Q: What does LDA give for PdNi7 (space group P2/m) (-1.5% biaxial strain in the (001) plane)?
A: The average DOS within approximately ±0.2 eV of the Fermi level is 1.668 states/eV per atom, the degree of spin polarisation around EF is -77.46 % and the maximum atom-resolved spin moment is 0.652 μB.

Q: What does r2SCAN give for β-AuTi3 (space group Pm-3n, no. 223)?
A: The average DOS within approximately ±0.2 eV of the Fermi level is 0.895 states/eV per atom.

Q: What does PBE give for BaGe (space group P63/mmc, no. 194) (started as NiAs type)?
A: The average DOS within approximately ±0.2 eV of the Fermi level is 0.975 states/eV per atom, the average vF is 4.323 10⁵ m/s and the energy relative to the Cmcm phase is 524.2 meV/atom.

Q: What does vdW-DF-cx give for Cu2In5 (space group I4/mmm, no. 139) (at 8 GPa)?
A: The average DOS within approximately ±0.2 eV of the Fermi level is 0.370 states/eV per atom.

Task: estimate the r2SCAN result for CoFeSi4 (space group R-3m, no. 166) (at 15 GPa).
Answer: average DOS within approximately ±0.2 eV of the Fermi level 0.514 states/eV per atom

Task: estimate the PBEsol result for MoSi2-type AlAu2 (space group I4/mmm) (on the lattice of MnAu2).
Answer: average DOS within approximately ±0.2 eV of the Fermi level 0.242 states/eV per atom and average vF 11.43 10⁵ m/s

Q: What does r2SCAN give for Ag2Y (space group I4/mmm, no. 139) (+0.75% shear strain between [110] and [001])?
A: The average DOS within approximately ±0.2 eV of the Fermi level is 0.384 states/eV per atom, the average vF is 6.024 10⁵ m/s, the energy difference ΔE with respect to the unstrained lattice is 0.111 meV/atom and the shear stress τ is 0.230 GPa.

Task: estimate the PBE result for CoCuTi2 (space group P4/mmm, no. 123).
Answer: average DOS within approximately ±0.2 eV of the Fermi level 1.142 states/eV per atom and average vF 2.740 10⁵ m/s

Q: What does PBE give for tetragonal BaNi2As2 (space group I4/mmm) (-2.4% uniaxial strain along [110])?
A: The average DOS within approximately ±0.2 eV of the Fermi level is 0.766 states/eV per atom.

Task: estimate the BLYP result for TaW7 (space group C2/m, no. 12).
Answer: average DOS within approximately ±0.2 eV of the Fermi level 0.415 states/eV per atom

Task: estimate the PBEsol result for GaNaSeTe (space group P4mm, no. 99) (remark: doubtful).
Answer: average DOS within approximately ±0.2 eV of the Fermi level 0.389 states/eV per atom

Task: estimate the PBE result for PtNi3 (space group Pmmm).
Answer: average DOS within approximately ±0.2 eV of the Fermi level 1.594 states/eV per atom, average vF 2.237 10⁵ m/s, degree of spin polarisation around EF -73.18 %, maximum atom-resolved spin moment 0.703 μB, direction-averaged Drude plasma frequency 6.041 eV and direction-averaged ρλ 5.385 10⁻¹⁶ Ω m²

Task: estimate the AM05 result for Ag3Ni3Sn2 (space group P4mm, no. 99).
Answer: average DOS within approximately ±0.2 eV of the Fermi level 0.611 states/eV per atom

Task: estimate the RPBE result for CCo2S (space group Pmn21, no. 31) (on the lattice of Co2CSe).
Answer: average DOS within approximately ±0.2 eV of the Fermi level 0.797 states/eV per atom

Task: estimate the SCAN result for CuIn2 (space group P4/mmm, no. 123) (at 20 GPa).
Answer: average DOS within approximately ±0.2 eV of the Fermi level 0.260 states/eV per atom

Task: estimate the GFN1-xTB (tight binding) result for Si4GeC2Sn (space group Pm) (+4.5% biaxial strain in the (100) plane, other dimensions held).
Answer: average DOS within approximately ±0.2 eV of the Fermi level 0.305 states/eV per atom, energy difference ΔE with respect to the unstrained lattice 47.13 meV/atom and mean biaxial stress (tension positive) 9.169 GPa